Mg2PBr (No. 160) was studied in SevenNet-0+D3(BJ) (machine-learned potential), where its elastic constant C11 equals 58.40 GPa, its elastic constant C12 equals 40.45 GPa, its elastic constant C13 equals 16.05 GPa, its elastic constant C33 equals 6.76 GPa and its elastic constant C44 equals 4.92 GPa.